HSEsol gives orthorhombic PNO (space group I2₁2₁2₁) (-2% (010) biaxial strain) a calculated E_gap of 6.51 eV. DFT-PBEsol gives YAuTe2 (space group R-3m) (remark: doubtful) a total (electronic + ionic) dielectric constant of 12.6. HSE06+D3(BJ) gives trigonal HfZr₂Se₃Te₃ (space group P3m1) (P = 1.5 GPa) a mean atomic volume of 24.9 A^3/atom. PET-OMat-S (machine-learned potential) predicts that tetragonal Co-Fe compound CoFe₈ (space group I4/mmm) (remark: without LO-TO splitting) has a top zone-centre optical mode of 240 cm-1. DFT-r2SCAN predicts that Rb2ZnGeTe4 (space group I-42m) has a lowest Γ-point phonon frequency excluding acoustic modes (imaginary reported as negative) of 45.91 cm-1. rMS-RPBEl predicts that W3Si2 (space group P4/mbm) has a DOS near EF (about ±0.2 eV) of 0.481 states/eV per atom. DFT-r2SCAN predicts that orthorhombic calcium lanthanum nickel silicide (CaLaNi₂Si₄) (space group Amm2) (+3% (100) biaxial strain) has a DOS near EF (about ±0.2 eV) of 0.410 states/eV per atom, a strain energy of 18.60 meV/atom and a direction-averaged in-plane stress σip (positive for tension) of 5.401 GPa. GAM gives Ca3Cd2Cu2As4 (space group P-3m1) a calculated E_gap of 0.00 eV. WC gives cubic ordered SrS₀.₇₅Se₀.₂₅ (space group Pm3̄m) a calculated minimum direct band gap of 2.305 eV. HSE06+D3(BJ) predicts that orthorhombic GeAsSe (space group Pnna) (uniaxial strain ∥ [010]: +1.5%) has a calculated E_gap of 2.33 eV. OFR2 gives monoclinic calcium lanthanum tantalum oxide (Ca₂LaTaO₆) (space group C2/m) a calculated minimum direct band gap of 3.673 eV. AM05 gives orthorhombic potassium lithium titanium selenide (K₂Li₂TiSe₄) (space group C222) (+2.25% shear, axes [100] and [001]) a strain energy of 0.497 meV/atom and a stress in shear of 0.257 GPa. EV93 predicts that orthorhombic ordered In₀.₄Ga₀.₆As₀.₂P₀.₈ (space group Imm2) has a me* of 0.11 m0. GW (G₀W₀@PBEsol) predicts that orthorhombic lead mercury sulfide (PbHgS₂) (space group Pmc2₁) (fixed CdHgS₂ cell) has a calculated E_gap of 1.42 eV. DFT (LDA) predicts that orthorhombic Mo-Pt-Cu compound MoPt₂Cu (space group Pmmm) (remark: doubtful: it includes the strain energy of another functional's geometry) has a formation energy of -0.23 eV/atom. DFT-PBEsol predicts that rhombohedral cadmium zinc telluride (Cd₃Zn₄Te₇) (space group R3m) has a lowest Γ-point phonon frequency excluding acoustic modes (imaginary reported as negative) of 18.49 cm-1. DFT (LDA) gives triclinic ordered CaSn₀.₅Ge₀.₅Cl₄ (space group P1̄) a me* of 0.71 m0. DFT (LDA) predicts that Mo3Te2SSe3 (space group Cm) (remark: doubtful) has a me* of 0.55 m0. DFT (LDA) predicts that cubic Nb-Mn compound NbMn (space group Pm3̄m) has a bulk modulus of 255 GPa. BLYP predicts that cubic perovskite caesium magnesium chloride (P = 2 GPa) (remark: without LO-TO splitting) has a top zone-centre optical mode of 220 cm-1. DFT-r2SCAN predicts that cubic Ti-Ru-Cu compound TiRuCu₄ (space group F4̄3m) has a DOS near EF (about ±0.2 eV) of 0.979 states/eV per atom, an unscreened plasma energy averaged over polarisation directions of 2.479 eV and a direction-averaged ρλ of 16.05 10⁻¹⁶ Ω m². DFT-r2SCAN gives tetragonal ordered Zr₂.₅Ti₀.₅Si₂ (space group P4/m) a mean atomic volume of 18.2 A^3/atom. RS-DDH gives tetragonal Cd₂GeS₄ (space group I4̄) a calculated E_gap of 3.03 eV. DFT-HSE06 predicts that rhombohedral Sr-Ir-Zn compound Sr₂IrZn (space group R3m) has a DOS near EF (about ±0.2 eV) of 0.598 states/eV per atom.